DFT results

According to HSE06 ΔSCF on r2SCAN+rVV10 geometries, an O atom (in a molecule with no bond to the surface; bonded to C and Hf; one of 4 alike) of intact adsorbed Hf(OtBu)4 on (0001)-oriented α-Al$_{2}$O$_{3}$ with its surface hydroxylated to 15.3 bridging OH per nm² (surface coverage 0.73 nm⁻²) (remark: not checked against measurements) has a core-level O 1s binding-energy shift (relative to O bonded to C and Hf in gaseous Hf(OtBu)4) of -0.58 eV. According to r2SCAN ΔSCF on HSE06 geometries, an O atom (bonded to 1 Al at 1.79 Å, 1 Ga at 1.80 Å and 1 In at 2.23 Å; 2.4 Å from the defect's centre; 0.4 Å into the amorphous InGaZnO4 from the interface) at an O vacancy (charge +2; 0.2 Å into the amorphous InGaZnO4 from the interface) in a stack of amorphous Al2O3 on amorphous InGaZnO4 (remark: atoms' shifts narrowly missed their lab check; one small model of the interface; includes a wider rearrangement of the stack; not converged with the cell's size) has an O 1s core-level shift (CLS) referenced to the same atom in the defect-free cell of 0.86 eV.